DFT results

[SG4] RuBiAs (space group P21/c), (010) surface, 9.7 Å film (remark: doubtful: it includes the strain energy of another functional's geometry): E_surf = 1.1 J m-2
[r2SCAN] hexagonal copper(I) phosphide, Sn replacing P, site fraction 1/6: unit-cell edge length a = 7.098 Å, c = 7.178 Å, doped-site bond distance d_avg, averaged over the 8 nearest neighbours = 2.616 Å, volume change per atom = 5.357 %
[PBEsol] rhombohedral ZnAgPdBa (space group R3m, no. 160): cell volume per atom = 24 Å³ per atom
[r2SCAN] hexagonal AlZn3Sr2 (space group P-6m2, no. 187): E_form = -0.3 eV/atom